crystal; system; functional; remark; ionization energy [eV]
GeInSbTe₄; nanosheet, on the lattice of GeBiSbTe4; DFT (PBE); doubtful; 5.31